DFT results

We ran LAK on r²SCAN geometries on the O atom (of those within 4 Å) whose 1s level changes most at an O vacancy holding one H (charge -1; with two electrons trapped on metals) in amorphous In-Ga mixed oxide with a molar In-to-Ga ratio of 1:5 (remark: such values missed their lab check; a learned potential made the glass; some sites include a lasting rearrangement of the glass; most sites are probably less stable than at charge +1) and found that its unsigned ¹⁷O QCC (C_Q), avg. of 6 sites is 4.18 MHz, its smallest absolute ¹⁷O NQCC (C_Q) of 6 oxygen sites is 3.09 MHz, its highest absolute value of C_Q(¹⁷O) across 6 sites is 5.68 MHz and its standard deviation (1σ) of the magnitude of the ¹⁷O quadrupolar coupling constant C_Q over 6 sites is 1.18 MHz. We ran ωB97X-D3(BJ) on the complex formed between MoOF₄ and CH₃ prior to the gas-phase abstraction yielding MoOF₃ and CH₃F (spin doublet) and found that its entropy minus the summed entropies of the isolated reactants, all at 1 bar and 298 K is -110.6 J/(mol K), its internuclear distance R(Mo–C) of the additional bond between the two reactant fragments is 2.87 Å, its Mayer bond order of the extra molybdenum–carbon bond connecting the two reactant fragments is 0.29, its overall charge on the first reactant's atoms by Hirshfeld (stockholder) partitioning is -0.10 e and its fragment spin population of reactant 1 is 0.13. We ran r²SCAN on a substitutional nitrogen impurity (N_O) in amorphous In-Ga-Zn-O of composition In:Ga:Zn = 2:1:1 (oxygen position formerly bound to zinc (1.94 Å) and indium (2.12, 2.14, 2.19 Å), electron chemical potential at the CBM, atomic references ½N₂ and ½O₂) (remark: a learned potential made the glass; not checked against measurements, and a related check on crystals missed; one site in one model) and found that its formation energy at charge +1 is 5.66 eV and its formation energy at charge -1 is 4.22 eV. When a Ga atom (bonded to 4 O; 2.42 Å from the defect) at an O vacancy (charge 0; the missing O was bonded to 3 Ga; nearest metals Ga at 1.6 Å, Ga at 1.7 Å, Ga at 2.4 Å, Ga at 2.8 Å and Zn at 3.1 Å) in amorphous Ga-Zn oxide (Ga:Zn = 2:1) is calculated with HSE06 on r²SCAN geometries (remark: such values missed their lab check; a learned potential made the glass; includes a lasting rearrangement of the glass), the ⁷¹Ga C_Q is -18.2 MHz. When the first intermediate in the aqueous cleavage of the Si-N bond of Si(OSiH3)3-NHSiH3 (a cluster model of silicon oxynitride) by HF (3 further explicit waters, etchant at 1 mol/L, associative path; at this point: adduct) is calculated with ωB97M-V/SMD//B3LYP-D4, the WBI(Si–N_leaving) is 0.73, the IAO partial charge of the central Si is 1.84 e, the IAO atomic charge on the departing N atom is -1.16 e and the new-bond Si–F Wiberg index is 0.43. When a freestanding NW (wire axis ∥ [110], D = 1.46 nm) of NiAl (#221) (wire stoichiometry Al₂₉Ni₂₉, 58 atoms in the 1D unit cell, temperature 300 K, axial current flow) is calculated with RPBE on rescaled r²SCAN geometries (remark: not checked against measurements; a slightly lower magnetic state may exist), the ballistic conductance at -0.2 eV relative to the Fermi level is 13.6 G₀, the ballistic conductance at -0.1 eV relative to the Fermi level is 13.7 G₀, the ballistic conductance at +0.1 eV relative to the Fermi level is 16.4 G₀ and the ballistic conductance at +0.2 eV relative to the Fermi level is 16.3 G₀. We ran r²SCAN+rVV10 on the band of the symmetric C-H stretch of CH3 bonded to C (one mode per cell) at the reacting site after the step O-H* + Si(nPr)(OMe)3 → O-Si(nPr)(OMe)2* + MeOH on hydroxylated α-cristobalite SiO₂(101) (single silanols, 4.9 OH/nm²) (lateral cell size 1.6 nm²) (remark: the product may have lower forms) and found that its mean bond length ⟨r⟩ of the stretching bonds is 1.095 Å and its interatomic force constant along the bond axis, from the Cartesian Hessian is 29.4 eV/Å². We ran r²SCAN on Al diffusing by the vacancy mechanism in HfN (#225) (occupying the N lattice site, associated with a missing N atom) (remark: not checked against measurements) and found that its binding energy of the solute–vacancy pair (positive values mean binding) is 0.27 eV.